DFT results

[PBE] Ca2Ir6B [Fm-3m]: average volume per atom = 15.4 Å^3/atom
[r²SCAN] CaAl2ThO6 [R32]: average volume per atom = 10.4 Å^3/atom
[r²SCAN+rVV10] Na2PdBr5 [C2/c]: average volume per atom = 27.2 Å^3/atom
[r²SCAN] ordered MnSe0.25S0.75 [P-6m2]: average volume per atom = 17.7 Å^3/atom
[r²SCAN+rVV10] Rb2AsTe3 [P2]: average volume per atom = 39.1 Å^3/atom
[r²SCAN] NaLuW2O8 [P-3m1]: average volume per atom = 16.4 Å^3/atom
[r²SCAN+rVV10] PtI2 [I4_1/a]: average volume per atom = 31.6 Å^3/atom
[r²SCANh] Li5CuO4 [C2/m]: average volume per atom = 9.3 Å^3/atom